Simulation summary

bilayer of boron phosphide on WSSe (Se-W-S from the bottom) with its upper layer shifted 7/12 of the cell's long diagonal from AbA Ac stacking, sites lettered from the bottom, anions in capitals, strained to a common lattice, AbA Ba is at 1/3 by r2SCAN+rVV10 (remark: not checked against measurements) -> energy vs. the AbA Ba stacking -16.27 meV per unit cell, perpendicular distance between facing atomic planes of neighbouring layers 3.427 Å, electrostatic potential difference (vacuum above minus vacuum below) -553.8 mV
boron nitride (BN) in #216, complex of a B vacancy defect and an O substitutional on N, charge 0, spin 1, about C3v symmetry, nucleus: N with 3 B at 1.51 to 1.52 Å, with the most spin, mean of 3 alike by HSE06 -> isotropic part of the nitrogen-14 hyperfine tensor 26.0 MHz, dipolar hyperfine coupling T of ¹⁴N (A∥ = A_iso + 2T) 14.4 MHz, ¹⁴N nuclear quadrupole coupling constant 1.67 MHz, quadrupolar asymmetry parameter ηQ 0.09, N↑ − N↓ in the atom's Voronoi cell 0.540 electrons, l = 0 projected spin population in the atom's PAW sphere 0.025 electrons
otherwise uncovered (10-10) GaN at a lateral lattice strain of −1.5%, reaction NH3(g) + CH3* → NH2* + CH4(g) (exchange with a surface group; the molecule's H atom bonds to the surface group's C atom, and the rest of the molecule stays on the surface) at a surface Ga atom, co-adsorbed H on an adjacent N, slab supercell with 1.28 nm² surface area per side by rev-vdW-DF2//r2SCAN+rVV10 (remark: not checked against measurements) -> energy of adsorption before reaction, with negative values for bound states -1.56 eV, energy change on going from the separated reactants to the separated products -0.43 eV, product-complex energy relative to the separated reactants (products adsorbed, not yet desorbed) -0.64 eV, desorption energy of the gas-phase product 0.21 eV
Zn2SnO4 (P4122):Sb_Sn 25%, 3.1×10²¹ cm⁻³, periodic charge-neutral doping, pristine r2SCAN lattice constants, SOC not included by TASK on r2SCAN geometries (remark: not checked against measurements) -> EF − E_CBM 1.611 eV
a-Ga-Zn-O (cation ratio Ga:Zn = 2:1), Zn atom (bonded to 4 O; to 3 O without the defect; 3.80 Å from the defect) at interstitial H (charge -1; as a hydroxyl; nearest metals Ga at 2.4 Å, Ga at 2.4 Å, Ga at 2.7 Å, Zn at 2.8 Å and Ga at 3.1 Å) by r2SCAN (remark: such values missed their lab check; a learned potential made the glass; metals trap two of the electrons; includes a lasting rearrangement of the glass) -> C_Q(⁶⁷Zn) 19.7 MHz, ηQ 0.35
tantalum nitride (TaN) in #189, Li substitutional on Ta, most favorable crystallographically distinct site, rich conditions limited only by the pure elements or spontaneous vacancies, no other intermetallics or compounds included by r2SCAN (remark: not checked against measurements; may not be converged with the cell's size) -> Li impurity formation energy in the Ta-rich limit, referenced to bulk Li 0.64 eV, Li impurity formation energy in the N-rich limit, referenced to bulk Li -2.06 eV
gaseous ScCl3(NMe3), name: trichloro(trimethylamine)scandium by B2GP-PLYP-D3(BJ)//ωB97X-D3(BJ) (remark: not checked against measurements) -> first vertical ionization energy 10.64 eV, AIE (cation is a loosely bound fragment complex) 9.34 eV, adiabatic electron affinity (EA_a) 0.26 eV, anion vertical detachment energy 0.95 eV
beta-Ga2O3 in C2/m, C on O's site next to a vacancy of O, on the O site with 4 Ga neighbours at a mean 2.01 Å and the O site with 3 Ga neighbours at a mean 1.87 Å, net spin 1 μB at charge +3 and 0 μB at charge +2 by HISS + one-dimensional multiphonon theory with HSE06 coupling (remark: one charge is never the lowest (negative U); the pair isn't bound at some charges; other routes probably dominate; depends on where the coupling is taken; such values missed their lab check badly, and real capture can be far faster) -> direct MPE electron capture cross section at 300 K (initial charge +3) 3.5e-23 cm²
Ir substituting for one Rh atom at a depth of 3.7 Å in Rh(100) by rev-vdW-DF2 -> Ir height above the topmost atoms of the clean surface -3.73 Å, Ir displacement from the ideal lattice site 0.00 Å, nearest-neighbor Ir–Rh distance 2.69 Å, Bader net atomic charge Q(Ir) -0.12 e, greatest distance moved by a host atom 0.01 Å
HfZrO4 in Pc, La on Zr's site next to N on O's site, polar orthorhombic phase, Hf and Zr in alternate (001) planes, charge +2, on the O site with 2 Hf at 2.04 to 2.13 Å and 1 Zr at 2.17 Å by r2SCAN (remark: such values missed their lab check) -> initial-state O 1s core-level binding energy shift relative to the pristine crystal for an atom 2.2 Å from the defect center 2.65 eV, initial-state O 1s core-level binding energy shift relative to the pristine crystal for an atom 2.4 Å from the defect center 0.38 eV, initial-state O 1s core-level binding energy shift relative to the pristine crystal for an atom 2.5 Å from the defect center 0.60 eV, initial-state O 1s core-level binding energy shift relative to the pristine crystal for an atom 2.7 Å from the defect center 0.02 eV, initial-state ΔEB(O 1s), defective minus perfect crystal, for a single atom 2.8 Å from the defect centre (lower signed value of 2 site types there) 0.00 eV, O 1s BE(defective) − BE(pristine), initial state only, single atom, higher-valued of 2 kinds of site at 2.8 Å from the defect centre 2.57 eV
amorphous In-Ga-Zn-O (In:Ga:Zn = 1:1:2), H atom (neighbours Zn at 1.63 Å (which has 3 O), In at 1.87 Å (5 O); nearest O at 2.48 and 2.49 Å) at interstitial H (charge -1; as H on metal; nearest metals Zn at 1.6 Å, In at 1.9 Å, Ga at 2.5 Å, Ga at 3.0 Å and Ga at 3.4 Å) by r2SCAN (remark: such values missed their lab check, which had only other elements; a learned potential made the glass; usually not the lowest form at this charge; includes a lasting rearrangement of the glass) -> ²H quadrupolar coupling constant (C_Q) 0.071 MHz, ηQ 0.25
tetragonal (P42/nmc) Hf0.5Zr0.5O2 with Y on 6.25% of the cation sites and P on 6.25% of the cation sites, stress-free, one quasi-random Hf14Zr14Y2P2O64 cell by HSE06 on r2SCAN+rVV10 geometries (remark: the same calculation in r2SCAN+rVV10 missed its lab check; the tetragonal cell is distorted, and is tetragonal only on average) -> E − E_Pca2_1 -98.7 meV per formula unit